DFT results

near-interface N dangling bond back-bonded to three Ga for SiO2 on polar Al0.25Ga0.75N faces, 1.1 Å from the SiO2/N-face Al0.25Ga0.75N(000-1) interface (interface 2), on the Al0.25Ga0.75N side / DFT-HSE06 (remark: one site in one model; shallow levels aren't counted; the defect moves or rebonds away from this site) / stable charge with the Fermi level at the VBM of Al0.25Ga0.75N 1 e / stable charge with the Fermi level at the CBM of Al0.25Ga0.75N -1 e
gaseous GaBr / ωB97M-V//PBE0-D3(BJ) / ground-state spin multiplicity 1
surface of dried amorphous SiO2, with exposed Si atoms under strain and 1.4 free OH per square nanometre, In atom (in C2H6In; bonded to 2 C, and to O of the surface) of reacted InMe3 (split into C2H6In (on O) and CH3 (on Si)), surface coverage 0.69 nm⁻² / HSE06 ΔSCF on r2SCAN+rVV10 geometries (remark: its lab check passed, but had no case like this; one small patch, and a learned potential made the glass; the surface is metastable, as it has a lower form; its calibration, in a metal, may not carry over; other products may be lower) / core-level In 3d5/2 binding energy (from the vacuum level of the adsorbate-free surface, calibrated to one measured line) 451.10 eV
aqueous SiF3-OSi(OH)F2 + H3PO4 reaction (Si–O cleavage, SiO2 cluster model), 3 additional explicit H₂O, etchant at 1 mol L⁻¹, associative reaction path / PBE0-D3(BJ)/SMD//B3LYP-D4 (remark: this method missed its lab check; the change with temperature is unreliable) / log10 of the Eyring rate per bond in s⁻¹ (80 °C, 1 mol/L of etchant) 4.9 / log10 of the Eyring rate per bond in s⁻¹ (160 °C, 1 mol/L of etchant) 4.5
bare Mo(110), reaction Ru(tmm)(CO)3 → Ru(tmm)(CO)3* (between the inhibitors; Ru(tmm)(CO)3 = tricarbonyl(trimethylenemethane)ruthenium) at a full inhibitor layer of (dimethylamino)trimethylsilane (bound by SiMe3(NMe2) → SiC5H14N* + ½ H2; 2.0 per nm²), 1.54 nm² cell / rev-vdW-DF2//r2SCAN+rVV10 (remark: not checked against measurements; the inhibitors move aside, over an unknown barrier; the top may be a constrained point on the way into the layer) / transition-state energy (relative to the separated reactants) 0.52 eV
MgO in Fm-3m, B on Mg's site, charge 0, spin 1/2, about C3v symmetry, nucleus: Mg with 6 O at 1.96 to 2.13 Å, 4.7 Å from the atom with the most spin, mean of 3 alike / PBEsol on HSE06 geometries / quadrupole coupling eQVzz/h of ²⁵Mg -8.15 MHz / net spin on the atom (in its Voronoi cell) 0.005 electrons
bare Ru(0001) versus amorphous SiO2 with 4.1 OH per nm², initial uptake of tricarbonyl(1,3-cyclohexadiene)ruthenium after the inhibitor acetylacetone (enol) (100 Pa; a full layer wherever it stays), precursor at 10 Pa / transition-state theory on r2SCAN+rVV10 (no better than guessing on published processes) (remark: this method missed its lab check on sticking probabilities; first steps on ideal surfaces, not a film's selectivity; one patch of a glass that a learned potential made; the limits are for a further step that takes 1 s or no time; the slab has a lower form; this approach missed its lab check on selectivity; uptake on Ru(0001) is rough; uptake on SiO2 may be too low) / lower limit of log10 of the uptake rate on Ru(0001) over that on SiO2 (150 °C) -10.5 / lower limit of log10 of the uptake rate on Ru(0001) over that on SiO2 (250 °C) -8.6 / lower limit of log10 of the uptake rate on Ru(0001) over that on SiO2 (350 °C) -7.3 / upper limit of log10 of the uptake rate on Ru(0001) over that on SiO2 (150 °C) -2.7 / upper limit of log10 of the uptake rate on Ru(0001) over that on SiO2 (250 °C) 0.1 / upper limit of log10 of the uptake rate on Ru(0001) over that on SiO2 (350 °C) -0.2
Ni5Al3 in Cmmm, 0.2 at.% excess Ni, with the a axis shorter than b / RPBE + transition-state theory with r2SCAN vibrations (remark: the same calculation in r2SCAN missed its lab check on diffusion in compounds; a lower path may exist) / Arrhenius activation energy at 300 °C of the net-transport (not tracer) diffusivity of Al (along b) 3.00 eV / log10 of the net-transport (not tracer) diffusivity of Al in cm²/s at 100 °C (along b) -41.7 / log10 of the net-transport (not tracer) diffusivity of Al in cm²/s at 300 °C (along b) -27.6 / log10 of the net-transport (not tracer) diffusivity of Al in cm²/s at 400 °C (along b) -23.7
gas-phase reaction Al(CH3CH(CH2)CH3)F2 → Al(CH3CH(CH2)CH3)F + F / PBE0-D3(BJ) (remark: not checked against measurements) / reaction enthalpy at 298 K 632.5 kJ/mol / reaction entropy at 298 K and 1 bar 141 J/(mol K)
interstitial H at the Σ11 (113)[1-10] symmetric tilt grain boundary in fluorite CoSi2, solute coverage 1.07 atoms/nm² / DFT-r2SCAN (remark: not checked against measurements) / segregation energy from the same sort of site in bulk CoSi2 (negative if bound) (most stable site) -0.51 eV
CF adsorbed on the bare (0001) facet of Ru, molecular adsorption, coverage 0.99 nm⁻² / RPBE (remark: the same calculation in r2SCAN+rVV10 missed its lab check) / adsorption energy (negative if bound) -4.86 eV
single rhodium adatom on two pseudomorphic layers of Cu on Rh(111) / transition-state theory on r2SCAN+rVV10 (remark: not checked against measurements; the program warned about an electronic state; the slab's magnetism may be an artefact; the added element's arrangement is assumed; the prefactor is assumed, and may be tenfold off; only a scale, as the barrier is under 3 kT) / rate per path of hopping in the easiest direction (250 °C) 8e+11 s⁻¹ / rate per path of hopping in the easiest direction (400 °C) 1.8e+12 s⁻¹
B20 CoSi in P213, Re on Co's site / DFT-PBEsol (remark: not checked against measurements) / change in formation energy at a hydrostatic volume change of -1.5% 192 meV / change in formation energy at a hydrostatic volume change of +1.5% -182 meV / change in formation energy at -2% biaxial strain in the (001) plane 329 meV / change in formation energy at +2% biaxial strain in the (001) plane -280 meV / change in formation energy at -1% strain under uniaxial stress along [100] 56 meV / change in formation energy at +1% strain under uniaxial stress along [100] -53 meV
anatase TiO2(101) with 2.6 HBr per nm² adsorbed on the clean surface, removal of one surface atom as H2O(g), cell area 1.16 nm² / HSE06//r2SCAN+rVV10 (remark: not checked against measurements; an upper bound) / removal energy (at the easiest site found, with any ligands taken from the surface) 1.20 eV
amorphous Al2O3 with 7.2 OH per nm², reaction [C5H7O2]* + Hf(NMe2)4 → NMe2* + [C5H7O2]Hf(NMe2)3* (Hf(NMe2)4 = tetrakis(dimethylamido)hafnium) at a full inhibitor layer of acetylacetone (enol) (bound by Hacac + OH* → C5H7O2* + H2O; 3.6 per nm²), 1.11 nm² cell, gas at 10 Pa / transition-state theory on r2SCAN+rVV10 (remark: not checked against measurements; a higher saddle may lie on the way; from a constrained structure, not a true saddle; one patch of a glass that a learned potential made; the slab has a lower form; with estimated vibrations) / log10 of the prefactor of the reaction from the adsorbed state in s⁻¹ (250 °C) 13.1 / log10 of the rate constant of the reaction from the adsorbed state in s⁻¹ (250 °C) -1.7
monoclinic HfO2, space group P21/c, with Ba on 6.25% and Mo on 6.25% of cation sites, zero pressure, one Hf28Ba2Mo2O64 SQS / DFT (LDA) / mean static permittivity (at fixed strain) 22.2 / lowest principal static permittivity (at fixed strain) 18.0 / middle principal static permittivity (at fixed strain) 22.1 / highest principal static permittivity (at fixed strain) 26.4
isolated neutral C–Hg diatomic system, most stable electronic state found within the spin-unrestricted approach / scalar-relativistic r2SCAN / expectation value of S² (0.5 Å apart) 2.01 / expectation value of S² (0.6 Å apart) 2.01 / expectation value of S² (0.7 Å apart) 2.01 / expectation value of S² (0.8 Å apart) 2.01 / expectation value of S² (0.9 Å apart) 2.01 / expectation value of S² (1 Å apart) 2.01
2L SnS2 with antiparallel AbC-AcB stacking order, stacking written from the bottom layer up, anion sites capitalized / rev-vdW-DF2 (remark: not checked against measurements) / valence band maximum relative to the vacuum above -6.890 eV / conduction band minimum relative to the vacuum above -5.544 eV
bare Cu(111), reaction HfCl4 → HfCl3* + Cl* at a full inhibitor layer of 3-hexyne (bound by hexyne → C6H9* + ½ H2; 2.7 per nm²), 1.48 nm² cell / r2SCAN+rVV10 (remark: not checked against measurements; the inhibitors move aside, over an unknown barrier) / transition-state energy (relative to the separated reactants) -0.56 eV / activation barrier (from the adsorbed state) 0.41 eV / shift of the transition-state energy by the inhibitor (inhibited less uninhibited surface, each at its best site) 0.55 eV / reaction energy (from the separated reactants to the adsorbed products) -0.68 eV
Pt5Ca in P6/mmm, no. 191 / DFT-PBEsol (remark: not checked against measurements) / electron-phonon coupling constant λ 0.347 / transport electron-phonon coupling constant λ_tr (along a) 0.389 / transport electron-phonon coupling constant λ_tr (along c) 0.363 / logarithmic average phonon energy ω_log 10.1 meV
isolated neutral Na–Pt diatomic system, lowest electronic state obtained, classical binary collision, repulsive part of the potential only, energy in the centre-of-mass frame / scalar-relativistic MP2 (remark: not checked against measurements; less sure, as one determinant describes the pair poorly) / momentum-transfer cross section (at 300 eV) 2.24 Å² / momentum-transfer cross section (at 1000 eV) 1.15 Å²
gas-phase dissociative electron attachment e⁻ + Hf(OMe)4(NHMe2) → Hf(OMe)3(NHMe2) + OCH3⁻ / ωB97M-V//ωB97X-D3(BJ) (remark: not checked against measurements) / thermochemical threshold energy at 0 K 3.70 eV
Si in Fd-3m, no. 227, molybdenum interstitial at the Lomer edge dislocation, Burgers vector 1/2⟨110⟩, line along ⟨110⟩, glide plane (001), core structure: 5/7 ring, one defect per 15.4 Å of line / DFT-r2SCAN (remark: not checked against measurements; the crystal between the cell's cores is strongly sheared) / transition level above the bulk valence band (+1/0, in the bulk) 0.08 eV
non-crystalline In–Ga–Zn oxide with [In]:[Ga]:[Zn] = 5:1:6, O atom (bonded to 3 In and 1 Zn; 2.66 Å from the defect) at an O vacancy (charge +2; the missing O was bonded to 1 In and 3 Zn; nearest metals Zn at 2.0 Å, In at 2.3 Å, Zn at 2.4 Å, Zn at 2.5 Å and In at 3.6 Å) / DFT-r2SCAN (remark: such values missed their lab check; a learned potential made the glass) / quadrupole coupling C_Q of ¹⁷O 1.70 MHz / field-gradient asymmetry η 0.38
the gas-phase abstraction SnCl4 + CH3 → SnCl3 + CH3Cl / ωB97X-D3(BJ) / activation entropy at 298 K and 1 bar (from separated reactants, doublet path) -114.3 J/(mol K) / zero-point contribution to the activation enthalpy (from separated reactants, doublet path) 10.8 kJ/mol
amorphous InGaZnO4 of low density (4.75 g/cm³), O atom (bonded to 1 Ga and 3 Zn; 2.98 Å from the defect) at an O vacancy (charge 0; the missing O was bonded to 1 In, 1 Ga and 1 Zn; nearest metals In at 1.5 Å, Zn at 1.7 Å, Ga at 2.7 Å, Zn at 2.9 Å and Zn at 3.5 Å) / DFT-r2SCAN (remark: not checked against measurements; a learned potential made the glass; includes a lasting rearrangement of the glass; with the core hole its sign may differ) / initial-state O 1s binding-energy shift (relative to its element's mean in the defect-free film) -0.21 eV / initial-state O 1s binding-energy shift (relative to the same atom without the defect) -0.08 eV
gas-phase ion-pair formation e⁻ + SiMe(CF3) → Si(CF3)⁺ (rearranged) + CH3⁻ + e⁻ / r2SCAN-D4//ωB97X-D3(BJ) (remark: not checked against measurements) / thermochemical threshold energy at 0 K 9.94 eV
reaction of adsorbed H2O with adsorbed O to form 2 adsorbed OH on silicon-terminated NbSi2(10-12) / rev-vdW-DF2 (remark: this method missed its lab check; the surface itself rearranges) / activation barrier from the separately adsorbed reactants 0.12 eV
the gas-phase ion-pair formation e⁻ + InH3(NCMe) → InH3⁻ + MeCN⁺ + e⁻, NCMe: acetonitrile / PBE0-D3(BJ)//ωB97X-D3(BJ) (remark: not checked against measurements) / thermochemical threshold energy at 0 K 11.73 eV
transition state of the gas-phase oxygen transfer MoCp2 + N2O → MoOCp2 + N2, on the singlet potential energy surface / ωB97X-D3(BJ) (remark: spin-contaminated) / N-O distance (breaking bond) 1.94 Å / N-O Mayer bond order (breaking bond) 0.39 / Mo-O distance (forming bond) 1.92 Å / Mo-O Mayer bond order (forming bond) 1.29
CH3⁻ + CHF fragmentation channel in DEA to gaseous CH3CHF, parent molecule: 1-fluoroethyl radical / B2GP-PLYP-D3(BJ)//ωB97X-D3(BJ) (remark: not checked against measurements) / thermochemical threshold energy at 0 K 3.88 eV
non-crystalline In–Ga–Zn oxide with [In]:[Ga]:[Zn] = 10:1:1, In atom (bonded to 6 O; 3.64 Å from the defect) at an O vacancy (charge 0; the missing O was bonded to 3 In; nearest metals In at 1.7 Å, In at 2.1 Å, In at 2.1 Å, In at 3.1 Å and In at 3.6 Å) / LAK on r2SCAN geometries (remark: such values missed their lab check, which had only other elements; a learned potential made the glass) / quadrupole coupling C_Q of ¹¹⁵In -122 MHz